Computed values

At the HSE06 ΔSCF on r2SCAN+rVV10 geometries level, a surface In atom (bonded to 3 O, and to C of the adsorbate; 0.5 Å below the adsorbate-free surface's top heavy atom) beside reacted ZnEt2 (split into C2H5Zn (on O) and C2H5 (on In)) on clean a-InGaZnO4 slab (coverage 0.86 × 10¹⁴ cm⁻²) (remark: its lab check passed, but had no case like this; one small patch, and a learned potential made the glass; its calibration, in a metal, may not carry over; other products may be lower) shows a core-level In 3d5/2 binding energy (from the vacuum level of the adsorbate-free surface, calibrated to one measured line) of 450.24 eV.
At the HSE06 ΔSCF on r2SCAN+rVV10 geometries level, a surface In atom (bonded to 5 O, and to S of the adsorbate; 1.6 Å below the adsorbate-free surface's top heavy atom) beside reacted EtSH (split into C2H5S (on In) and H (on O)) on hydroxylated cubic bixbyite In2O3(111) (3.4 bridging OH/nm²) (coverage 0.56 × 10¹⁴ cm⁻²) (remark: its lab check passed, but had no case like this; its calibration, in a metal, may not carry over; other products may be lower) shows a core-level In 3d5/2 binding energy (from the vacuum level of the adsorbate-free surface, calibrated to one measured line) of 448.65 eV.